Computed values

With r²SCAN+rVV10, we obtain for a ferroelectric Pca2_1 Hf0.5Zr0.5O2(001) film sandwiched between Ta-terminated TaN(111) electrodes under short-circuit conditions (8 cation planes thick, ordered alloy, rock-salt TaN strained to fit the film, abrupt single-domain model, polarization counted from cubic fluorite, with 1 O removed for each outermost cation at its top interface, polarized away from the top interface, at the interface that the polarization points toward) (remark: not checked against measurements) a distance from the film's outermost cations to the electrode's first plane of 2.56 Å, a buckling of the electrode's first plane of 0.35 Å, a Bader charge of the nearer half of the electrode of 1.31 e/nm², a mean Bader charge of the film's outermost O of -1.32 e and a greatest height of the film's O beyond its outermost cations of 1.02 Å.

Calculations on a Ga atom (neighbours O at 1.87, 1.88, 1.96 and 1.98 Å; H at 1.79 Å; nearest metal Zn at 3.01 Å; 1.79 Å from the defect) at an O vacancy holding one H (charge +1; as H on metal; the missing O was bonded to 1 In, 1 Ga and 1 Zn; nearest metals Ga at 1.8 Å, Zn at 2.0 Å, In at 2.2 Å, In at 3.3 Å and In at 3.7 Å) in a-In–Ga–Zn–O with cation ratio In:Ga:Zn = 10:1:1 with LAK on r²SCAN geometries (remark: such values missed their lab check; a learned potential made the glass; the structure isn't a minimum in HSE06) yield a quadrupole coupling C_Q of ⁷¹Ga of -14.4 MHz and a field-gradient asymmetry η of 0.73.

With HSE06 ΔSCF on r²SCAN geometries, we obtain for an O atom (neighbours Ga at 1.85 Å (which has 4 O), Zn at 1.90 Å (3 O), In at 2.15 Å (5 O); 2.75 Å from the defect) at an O vacancy holding one H (charge +1; as H on metal; the missing O was bonded to 1 In, 1 Ga and 1 Zn; nearest metals Ga at 1.9 Å, Zn at 1.9 Å, In at 2.2 Å, Ga at 3.5 Å and Ga at 3.5 Å) in amorphous InGaZnO4 cooled from the melt at 3 K/ps (remark: not checked against measurements; a learned potential made the glass; without the cell's charged background, about 0.2 eV higher per unit of positive charge) a core-level O 1s binding-energy shift (relative to its element's mean in the defect-free film) of 0.41 eV.

With PBE0-D3(BJ)/SMD//B3LYP-D4 with 12 explicit outer waters, we obtain for the formation of the [As(H2SiO4)(OH)2]⁻ anion by H⁺ release from aqueous [As(H3SiO4)(OH)2] (ligand, in any protonation state: silicate) (remark: the same calculation in ωB97M-V/SMD missed its lab check; the method's mean absolute error on like measurements is 2.2 log units) a pKa at 25 °C of 8.1.